DFT results

MgCd₃ZnS₃Se₂ (space group Cm) by PET-OMAD-S (machine-learned potential) → bulk modulus 57 GPa
HfIrRhSn (space group I-4m2), Fe substituting for Ir, 12.5% Fe by r2SCAN meta-GGA (remark: doubtful: the average over energy may be far from the value at the Fermi level itself, and can even change the other way) → density of states within about 0.4 eV of the Fermi level 0.324 states/eV per atom
RhBr₃, freestanding sheet by HSE06 hybrid DFT → ionization potential 7.15 eV
Sr₂RuH₆ (space group Fm3̄m), (110) surface plane, 10.6 Å film by r²SCAN+SOC → electron affinity 1.73 eV
Mg2Pd3Zn (space group P4/mmm), (110) surface, 8.4 Å film by DFT (PBEsol) → work function 4.16 eV
Be₂Cd₂Zn₃S₇ (space group Cm), indium at the cadmium position (In_Cd) (site 2 of 2), 1 in 6 by r²SCAN+rVV10 → substitution energy 1.42 eV
KHfO₃ (space group C2/m), neutral potassium vacancy (V_K), 40-atom cell, from the pure elements by rev-vdW-DF2 (remark: doubtful: it includes the strain energy of another functional's geometry) → formation energy 3.38 eV
FeCoHfSi2 (space group I-4m2), neutral Fe vacancy, 25-atom cell, from the pure elements by N12 (remark: doubtful: it includes the strain energy of another functional's geometry) → formation energy 1.77 eV
PdSe (space group P42/m), Be substituting for Pd (site 1 of 3), 1 in 16 by GAM → substitution energy 0.96 eV
Nb₈Ir (space group I4/mmm), (110) surface plane, 20.5 Å film by r2SCAN meta-GGA → work function 4.56 eV
Mn₃Ni (space group I4/mmm) by PBEsol+DMFT → largest lasting moment of a d shell in the paramagnet 1.065 μB, largest instantaneous moment of a d shell 2.315 μB
PdAu3Sn6 (space group P3m1), (11-20) surface, 4.5 Å film by PET-OMat-S (machine-learned potential) → surface energy 0.48 J/m2
MgYSc₄ (space group P4/mmm), (101) surface plane, 9.6 Å film by HSE06 hybrid DFT (remark: doubtful: it includes the strain energy of another functional's geometry) → surface energy 1.10 J/m2
Ca₂Cu₂PAs (space group P6̄m2), (112̄0) surface plane, 6.1 Å film by HSE06 hybrid DFT → calculated band gap 1.11 eV
CdHg₃Sn₂Si₂P₈ (space group C2) by SG4 → volume 22.9 Å³/atom
GaAlNAs (space group P222₁), (110) surface plane, 7.1 Å film by r2SCAN meta-GGA → calculated band gap 1.02 eV
VTaO₄ (space group P2₁/c) by r2SCAN meta-GGA → volume 11.1 Å³/atom
Hf₂SnSe₆, vanadium at the tin position in a sheet, 1 in 4 by DFT-LDA → calculated gap between filled and empty levels 0.036 eV
AuCu₂Zn (space group Pmm2), (110) surface plane, 6.5 Å film by r2SCAN meta-GGA → mean distance to the nearest neighbour 2.543 Å, distance between the film's outermost nuclei 4.641 Å, shortest distance between two atoms 2.487 Å
Hf3Zr2CN4 (space group I4/mmm), (110) surface, 4.5 Å film by DFT (PBEsol) → mean distance to the nearest neighbour 2.198 Å, distance between the film's outermost nuclei 2.326 Å, shortest distance between two atoms 2.161 Å
LaCoNi (space group P6̄m2), neutral antisite cobalt on the lanthanum sublattice (Co_La), 24-atom cell, from the pure elements by DFT (PBEsol) → formation energy 4.29 eV
TaNbMoMn (space group P4mm), (110) surface plane, 6.6 Å film by HISS → largest spin moment on one atom 4.069 μB
Ti₄In (space group Immm) by DFT (PBEsol) → calculated band gap 0.00 eV
Co2PtNiAl2 (space group P4mm), (110) surface, 3.9 Å film by vdW-DF2 (remark: doubtful: it includes the strain energy of another functional's geometry) → surface energy 1.40 J/m2
DyPd₂Pb (space group Fm3̄m) by MS-B86bl → magnetic moment 1.19 μB/atom
HgZnS2 (space group Pmc21), (010) surface, 6.9 Å film by r2SCAN meta-GGA → electron affinity 4.26 eV
Mg3Ag2Ga4Al2 (space group P-3m1), neutral Mg vacancy (13-fold site), 44-atom cell, from the pure elements by r2SCAN meta-GGA → formation energy 1.01 eV
InAlSbAs (space group P3m1), (11-20) surface, 17.3 Å film by HISS → calculated smallest direct gap 1.437 eV
Sc₄O (space group Pm3̄m), hafnium at the scandium position (Hf_Sc) (12-fold site), 1 in 32 by MS-B86bl (remark: doubtful: it includes the strain energy of another functional's geometry) → substitution energy -0.07 eV
Ca₆Pd₅Ag (space group Cmmm) by HSE06 hybrid DFT → density of states within about 0.4 eV of the Fermi level 0.280 states/eV per atom
Mg₂Zr₂Ti (space group I4/mmm), (110) surface plane, 4.3 Å film by HSE06 hybrid DFT (remark: doubtful: it includes the strain energy of another functional's geometry) → surface energy 1.33 J/m2
ZnHfN2 (space group P3m1), (11-20) surface, 9.7 Å film by HSE12 → ionization potential 5.04 eV